| Compound | System | Functional | Remark | Result |
|---|---|---|---|---|
| an isolated pair of neutral In and Au atoms | lowest electronic state found, relative to the separate atoms | scalar-relativistic ωB97M-V | not checked against measurements | interaction energy ΔE$_{int}$ at 0.4 Å 8466.1 eV; interaction energy ΔE$_{int}$ at 0.45 Å 5899.8 eV; interaction energy ΔE$_{int}$ at 0.5 Å 4250.0 eV; interaction energy ΔE$_{int}$ at 0.6 Å 2365.4 eV; interaction energy ΔE$_{int}$ at 0.7 Å 1364.6 eV; interaction energy ΔE$_{int}$ at 0.8 Å 808.4 eV |
| isolated Zr⁰–Cd⁰ atom pair | lowest electronic state found, relative to the separate atoms | scalar-relativistic MP2 | not checked against measurements | interaction energy ΔE$_{int}$ at 0.45 Å 3806.1 eV; interaction energy ΔE$_{int}$ at 0.5 Å 2786.3 eV; interaction energy ΔE$_{int}$ at 0.6 Å 1602.0 eV; interaction energy ΔE$_{int}$ at 0.7 Å 956.5 eV; interaction energy ΔE$_{int}$ at 0.8 Å 567.9 eV; interaction energy ΔE$_{int}$ at 0.9 Å 343.3 eV |
| an isolated pair of neutral Kr and Os atoms | lowest electronic state found, relative to the separate atoms | scalar-relativistic r2SCAN | not checked against measurements; lacks spin-orbit coupling, which matters here | interaction energy ΔE$_{int}$ at 1.8 Å 7.256 eV; interaction energy ΔE$_{int}$ at 2 Å 3.358 eV; interaction energy ΔE$_{int}$ at 2.2 Å 1.542 eV; interaction energy ΔE$_{int}$ at 2.4 Å 0.663 eV; interaction energy ΔE$_{int}$ at 2.6 Å 0.270 eV; interaction energy ΔE$_{int}$ at 2.8 Å 0.093 eV |
| isolated C⁰–F⁰ atom pair | lowest electronic state found, relative to the separate atoms | scalar-relativistic ωB97M-V | not checked against measurements | interaction energy ΔE$_{int}$ at 0.25 Å 840.8 eV; interaction energy ΔE$_{int}$ at 0.3 Å 584.7 eV; interaction energy ΔE$_{int}$ at 0.35 Å 421.1 eV; interaction energy ΔE$_{int}$ at 0.4 Å 301.5 eV; interaction energy ΔE$_{int}$ at 0.45 Å 214.1 eV; interaction energy ΔE$_{int}$ at 0.5 Å 150.8 eV |